Compound  Symmetry  Functional  Theoretical density [g cm⁻³]  Energy relative to the most stable decomposition products [meV per atom]  Energy of cohesion [eV atom⁻¹]  DOS at the Fermi level [per eV per atom]
trigonal Zr₃TaGa₂N₂  No. 156  r2SCAN  8.34  155  6.14  0.43